First-principles data

orthorhombic MgSn2O5 in Cmcm was studied in PBE0@PBE, where its computed Eg equals 4.27 eV.